First-principles data

We ran r2SCAN-D4//ωB97X-D3(BJ) on gaseous InO(OH) (name: hydroxooxoindium) (remark: not checked against measurements) and found that its vertical ionization energy is 9.39 eV, its adiabatic ionization energy is 9.19 eV, its vertical electron affinity is 0.81 eV, its adiabatic electron affinity is 1.67 eV and its anion vertical detachment energy is 2.68 eV.
When a slab model of the antipolar orthorhombic Pbca HfO₂ (100) surface (free-standing, 6 cation layers) (clean surfaces, biaxial strain ε = +3%, indices of the 10.0 × 5.2 × 5.0 Å bulk cell) is calculated with LDA on r2SCAN+rVV10 geometries (remark: not checked against measurements), the energy of the equally strained crystal that it was cut from relative to the bulk monoclinic (P21/c) phase without strain is 145.1 meV per cation.
We ran ωB97M-V/C-PCM//B3LYP-D4 with no outer waters and a literature proton hydration energy on the aqueous half-reaction [MoOF4(OH)]⁻ + e⁻ ⇌ [MoOF4(OH)]²⁻ (remark: the same calculation in ωB97M-V/SMD missed its lab check) and found that its standard reduction potential vs SHE is 0.42 V.
We ran HSE06 on a P–H defect pair (P_In–Hᵢ) in zinc-blende InP in F4̄3m (energetically preferred configuration in each charge state) and found that its lowest principal value of the elastic dipole (positive if it expands the crystal) (charge +1, Fermi level at the valence band top) is -4.7 eV, its middle principal value of the elastic dipole (positive if it expands the crystal) (charge +1, Fermi level at the valence band top) is -4.7 eV and its highest principal value of the elastic dipole (positive if it expands the crystal) (charge +1, Fermi level at the valence band top) is 6.1 eV.